Calculated properties

Formula	Symmetry	System	Method	Calculated band gap [eV]	observed
CsLaTe2	No. 160	-	vdW-DF3-opt1	1.58	-
Ta2NiIrPt2Zn2	C222	-0.8% biaxial strain in the (001) plane	SOGGA	0.00	-
Ta3Li2	No. 139	on the lattice of Ta3Cu2	HSE	0.00	-
MgZnTe2	P-4m2	-2.4% uniaxial strain along [001]	HSE	2.42	-
Pb2Si3Ge3	No. 8	-	HSE	0.00	-
B2 RhGa	Pm-3m	-	HSE	0.00	-
Mg2ZnCdPt2O8	Imm2	-	DD-RSH-CAM	3.99	-
ErScO2	No. 166	-	PBEsol+SOC	0.00	-
Ba4Y3LuO10	Cm	-3% biaxial strain in the (010) plane	DSH+SOC	5.38	-
NbMo2AlC2	No. 194	-	LDA	0.00	-
CdN6	No. 5	-1.2% uniaxial strain along [100]	TASK	3.22	-
YScAsTe	No. 160	-	OFR2	0.00	-
AuSn2	No. 12	-	HSE	0.00	AuSn2 (Pbca): band gap = 0 eV (a metal, no gap)
TlKCl2	No. 166	-	r²SCAN	4.14	-
CsRbScInO4	No. 10	on the lattice of CsRbTlInO4	HSE	3.74	-
YMoN3	Ama2	+1.5% biaxial strain in the (010) plane	AM05	0.97	-
CuAl	No. 62	-	GGA-PBEsol	0.00	CuAl (body-centered orthorhombic): band gap = 0 eV (metallic, no gap)
TiSn5In2O2	No. 139	-	MGGAC	0.00	-
GaBNP	No. 156	-	HSE	0.00	-
PbTiF6	No. 225	+3% uniaxial strain along [001]	HISS	6.17	-
CuPtF6	No. 148	+2% uniaxial strain along [0001]	PBEsol+DMFT	2.69	-
CaAl2GaSi	No. 107	-	r²SCAN	0.00	-
TiSnS4	No. 164	+2.25% biaxial strain in the (0001) plane	SOGGA11-X	2.92	-
BaInSnH	P3m1	-	HSE	0.87	-